{"compound": "In2Al5AsSbP5", "space_group": "Cm, No. 8", "method": "PBEsol", "ρ [g/cc]": 3.667, "mean nearest-neighbour distance [Å]": 2.415, "lattice parameter a [Å]": 17.53, "lattice constant b [Å]": 4.036, "cell parameter along the c axis [Å]": 9.888, "conventional unit cell angle β [degrees]": 112.0}
{"compound": "TiNbO4", "space_group": "Cm, No. 8", "method": "r²SCAN", "ρ [g/cc]": 4.466, "mean nearest-neighbour distance [Å]": 1.909, "lattice parameter a [Å]": 12.03, "lattice constant b [Å]": 3.967, "cell parameter along the c axis [Å]": 6.635, "conventional unit cell angle β [degrees]": 106.0}